We ran r2SCAN+rVV10 on Ge(100)-(2×1) passivated with one H per dimer atom (two per dimer) at an adsorbed HF coverage of 2.3 per nm² (1.28 nm² cell) (remark: a rebuilt layer, which a real surface needn't reach; from a provisional projection) and found that its average H–Ge ICOHP of added H bonded to 1 Ge is -5.96 eV and its mean ICOBI per H–Ge bond, added H with 1 Ge neighbors is 0.94.